Simulation summary

Task: estimate the r2SCAN result for NaCrO(AsO4) in C2/c, monoclinic.
Answer: maximum local magnetic moment 1.71 Bohr magnetons, magnetization 0.26 T, absolute value of the spin polarization at EF 100 % and energy advantage of parallel spin alignment over the best alternative arrangement 3 meV per magnetic atom

Task: estimate the r²SCAN+rVV10 result for Ba8IrO2 in C2/m, monoclinic (remark: the magnetic order is undecided).
Answer: maximum local magnetic moment 0.03 Bohr magnetons, magnetization 0.02 T and absolute value of the spin polarization at EF 6 %

Q: What does r2SCAN give for Mg6VO8 in Fm-3m, cubic?
A: The maximum local magnetic moment is 0.77 Bohr magnetons, the magnetization is 0.00 T and the energy advantage of parallel spin alignment over the best alternative arrangement is -2 meV per magnetic atom.

Task: estimate the r²SCAN+rVV10 result for NpSe3 in P2_1/m, monoclinic (remark: the magnetic order is undecided).
Answer: maximum local magnetic moment 3.07 Bohr magnetons, magnetization 0.00 T, absolute value of the spin polarization at EF 0.00 % and energy advantage of parallel spin alignment over the best alternative arrangement -1 meV per magnetic atom